Compound & Space group & Case & Functional & Remark & Formation energy [eV per atom] & measured \\
\hline
Co6ZrGe4Si2 & P-6m2 & - & DFT (r2SCAN) & - & -0.31 & - \\
PbNbSr2O6 & P4/mmm & - & LAK & doubtful: it includes the strain energy of another functional's geometry & -2.49 & - \\
lithium scandate & P6_3/mmc & - & DFT (r2SCAN) & - & -3.08 & - \\
magnesium metagermanate & C2/m & - & DFT (PBE) & - & -2.11 & MgGeO3 (phase not stated): formation enthalpy -1208.3 kJ/mol (298 K) \\
Be3CdS2Te2 & Cmm2 & - & DFT (PBEsol) & - & -0.52 & - \\
MnWSi2 & Amm2 & - & PET-OMat-S (machine-learned potential) & - & -0.08 & - \\
Heusler FeRu2Si & - & - & SevenNet-l3i5 (machine-learned potential) & - & -0.39 & - \\
NbMoN2 & R-3m & - & PW91 & doubtful: it includes the strain energy of another functional's geometry & -0.55 & - \\
Pt2Y2AsSb & R3m & - & r²SCAN+rVV10 & - & -1.31 & - \\
TaLa2KO6 & P4mm & - & MACE-MPA-0 (machine-learned potential) & - & -3.11 & - \\
NiPtCuAl & F-43m & - & DFT (PBE) & - & -0.44 & - \\
PdWTi2Si4 & Pm & - & DFT (PBE) & doubtful: it includes the strain energy of another functional's geometry & -0.36 & - \\
Al3ScLa2O9 & Cmmm & - & LAK & doubtful: it includes the strain energy of another functional's geometry & -3.49 & - \\
GaNiPtCu & F-43m & - & DFT (PBEsol) & doubtful: it includes the strain energy of another functional's geometry & -0.35 & - \\
Al2Nb5C3 & R-3m & - & PET-OMAD-S (machine-learned potential) & - & -0.59 & - \\
NbTaLi2O6 & P4/mmm & - & r²SCAN+rVV10 & doubtful: it includes the strain energy of another functional's geometry & -2.76 & - \\
GeHf3O8 & Pmmm & - & PW91 & - & -3.02 & - \\
Al8Ru4Y & I4/mmm & - & DFT (r2SCAN) & doubtful: it includes the strain energy of another functional's geometry & -0.60 & - \\
Pd3Ni4Ge4Si & I4mm & - & DFT (PBEsol) & - & -0.36 & - \\
Sn2Mo & P6_222 & - & DFT (PBE) & - & 0.20 & - \\
alpha-Ti3C2Si & - & - & DFT (PBEsol) & - & -0.93 & - \\
AgBSi & P6_3/mmc & - & BLYP & doubtful: it relaxed to a cell whose proportions differ from the given one's by over 8% & 0.40 & - \\
Ba3Al2ZrO8 & Cm & - & DFT (PBEsol) & - & -3.05 & - \\
zirconium diphosphide & P6/mmm & - & MACE-MPA-0 (machine-learned potential) & - & -0.35 & - \\
HgCdCl2Br2 & P2_1/m & P21/m ordering, 0% unlike pairs & DFT-LDA & doubtful: it includes the strain energy of another functional's geometry & -0.94 & - \\
NbRuSr2O6 & I4/m & - & DFT (PBE) & - & -2.43 & - \\
Co3Rb2S4 & Fmmm & - & DFT (PBEsol) & - & -0.73 & - \\
Hf3N2O3 & Cmc2_1 & - & MACE-MPA-0 (machine-learned potential) & - & -2.81 & - \\
MAX-phase Nb2CGe & - & - & PET-OMat-S (machine-learned potential) & - & -0.57 & - \\
Ni16Mn6P7 & Fm-3m & - & DFT (PBE) & - & -0.42 & - \\
Rb4CuPBr3 & P-6m2 & - & DFT (PBEsol) & doubtful: it includes the strain energy of another functional's geometry & -1.15 & - \\
In4GaN5 & R3m & - & PET-OMat-S (machine-learned potential) & - & -0.03 & - \\